- Mg2AgInS4 in Cm: SCAN0 theoretical band gap 2.60 eV